DFT results

TiN (space group Fm-3m), B step (close-packed, with a triangular microfacet) on the Ti-ended (111) surface, unreconstructed, one layer high, from the vicinal (332) surface with terraces 13.8 Å wide, lowest-energy edge termination in PBEsol at midway chemical potentials, whose least coordinated atom is Ti with 3 neighbours, with 0.67 more N atoms per period than the crystal and its terraces would have, mean over the Ti atoms with 3 neighbours within 2.53 Å / DFT (PBEsol) / outward displacement from the bulk site (normal to the vicinal surface) -0.11 Å / mean change in its bond lengths from the bulk -4.3 % / centre of its occupied d states (relative to the Fermi level) -2.54 eV